crystal & space group & functional & average DOS within approximately ±0.2 eV of the Fermi level [states/eV per atom] & avg. Fermi velocity vF [10⁵ m/s] \\
\hline
ordered Si₀.₅Sn₀.₅ & I-4m2 & DFT-PBE & 0.415 & 12.19 \\